At the HSE06-D3(BJ)//r2SCAN+rVV10 with a CCSD(T) cluster correction level, the reaction O-GeCl3* + H2O → O-GeCl2(OH)* + HCl (co-reactant's ligand exchange; following O-H* + GeCl4 → O-GeCl3* + HCl; the grafted Ge is bonded to one O of the surface) on α-cristobalite SiO2(101) with a single-silanol density of 4.9 nm⁻² (simulation box cross-sectional area: 1.63 nm2) (remark: not checked against measurements) shows a ΔE_ads of the pre-reaction complex (negative when bound) of -0.73 eV, a final-state energy with the by-product desorbed, referenced to the isolated reactants of 0.03 eV, an energy of reaction with all products still adsorbed, relative to the isolated reactants of -0.38 eV and a desorption energy of the gas-phase product of 0.41 eV.
At the HSE06-D3(BJ)//r2SCAN+rVV10 with a CCSD(T) cluster correction level, the etch step (*Si)2(*SiH)Si• + CH2F2(g) → (*Si)2(*SiH)SiF + CH2F(g) (the dangling bond taking F from CH2F2) on Si(100)(2×1) with two H atoms per dimer (one on each Si) (simulation box with 1.18 nm² in-plane area) (remark: not checked against measurements) shows a ΔE_ads prior to reaction (< 0 when bound) of -0.17 eV, a ΣE(isolated products) − ΣE(isolated reactants) of -0.61 eV, a reaction energy ΔEr (free reactants to adsorbed products, desorption excluded) of -0.80 eV and a desorption energy of the gas-phase product of 0.19 eV.